Calculations on TiNb2O6 (P321) with PBEsol+U, of the electrons alone, at long wavelengths yield a birefringence of 0.103 and an index of refraction of 2.665. Calculations on Ruddlesden–Popper Ba₃Zr₂O₇ with r²SCAN, of the electrons alone, at long wavelengths yield a birefringence of 0.016 and an index of refraction of 2.065. With HSE06, on the structure from r²SCAN+U, of the electrons alone, at long wavelengths, we obtain for Cs2CoSiO4 (Cmc21) a birefringence of 0.041 and an index of refraction of 1.698. Calculations on Al3 Ga1 N4 (Pm, No. 6) with r²SCAN, of the electrons alone, at long wavelengths yield a birefringence of 0.038 and an index of refraction of 2.115. Calculations on As2 Ba1 Ca2 O8 (R3̄, No. 148) with HSE06, of the electrons alone, at long wavelengths yield a birefringence of 0.009 and an index of refraction of 1.760. With HSE06, of the electrons alone, at long wavelengths, we obtain for Ag1 In1 S4 Zn2 (I4̄, No. 82) a birefringence of 0.005 and an index of refraction of 2.342. Calculations on Mg2 O8 Zr3 (P6₃mc, No. 186) with r²SCANh, of the electrons alone, at long wavelengths yield a birefringence of 0.275 and an index of refraction of 1.917. Calculations on BST 50/50 (P4/mmm, No. 123) with r²SCANh, of the electrons alone, at long wavelengths yield a birefringence of 0.002 and an index of refraction of 2.328. Measurements on Ba0.5Sr0.5TiO3 (alloy, Pm-3m) find a refractive index of 2.37 (film, at 600 nm, 298 K). With r²SCAN, of the electrons alone, at long wavelengths, we obtain for pyrochlore LHO (Fd3̄m, No. 227) a birefringence of 0.000 and an index of refraction of 2.074. With HSE06, on the structure from r²SCAN+U, of the electrons alone, at long wavelengths, we obtain for LiGdMo2O8 (P2/c) a birefringence of 0.067 and an index of refraction of 2.027. When LiGdMo2O8 (scheelite, I41/a) is measured, the refractive index is 1.95 (single crystal, approximate, both polarisations). Calculations on Ag2 Ba1 S4 Sn1 (I222, No. 23) with r²SCAN, of the electrons alone, at long wavelengths yield a birefringence of 0.233 and an index of refraction of 2.480. Calculations on Sr3Nb2O8 (R-3m) with r²SCANh, of the electrons alone, at long wavelengths yield a birefringence of 0.030 and an index of refraction of 1.825. With HSE06, of the electrons alone, at long wavelengths, we obtain for cubic lanthanum sesquioxide a birefringence of 0.000 and an index of refraction of 1.930. When La2O3 (phase not stated) is measured, the refractive index is 1.88 (at 525 nm, approximate, for 500-550 nm). With HSE06, of the electrons alone, at long wavelengths, we obtain for Ag1 Ga1 O8 S2 (C2/m, No. 12) a birefringence of 0.048 and an index of refraction of 1.615. Calculations on As2Te2Se (R-3m) with r²SCAN, of the electrons alone, at long wavelengths yield a birefringence of 2.167 and an index of refraction of 5.735. With HSE06, on the structure from r²SCAN+U, of the electrons alone, at long wavelengths, we obtain for Cu1 Mo2 O7 (P2/c, No. 13) a birefringence of 0.135 and an index of refraction of 1.900. Calculations on Ag1 Ga1 S1 Te1 (Cc, No. 9) with r²SCANh, of the electrons alone, at long wavelengths yield a birefringence of 0.097 and an index of refraction of 2.709. Calculations on Cs1 O12 P4 Pr1 (P2₁/c, No. 14) with r²SCAN0, of the electrons alone, at long wavelengths yield a birefringence of 0.015 and an index of refraction of 1.579. With r²SCAN, of the electrons alone, at long wavelengths, we obtain for Pb3 Se24 Tb14 (C2, No. 5) a birefringence of 0.048 and an index of refraction of 3.074. With r²SCAN, of the electrons alone, at long wavelengths, we obtain for As3 Ge2 Mg2 P1 (C2, No. 5) a birefringence of 0.135 and an index of refraction of 3.095. Calculations on Cd1 Cu2 S2 Si1 Te2 (Fmm2, No. 42) with HSE06, of the electrons alone, at long wavelengths yield a birefringence of 0.177 and an index of refraction of 2.709. Calculations on Ba2Ti3O8 (P4bm) with r²SCAN, of the electrons alone, at long wavelengths yield a birefringence of 0.057 and an index of refraction of 1.887. With PBEsol+U, on the structure from r²SCAN+U, of the electrons alone, at long wavelengths, we obtain for Bi2CoMnO6 (C2/c) a birefringence of 0.130 and an index of refraction of 3.052. With r²SCANh, of the electrons alone, at long wavelengths, we obtain for Sc2In4O9 (P-3c1) a birefringence of 0.056 and an index of refraction of 2.025.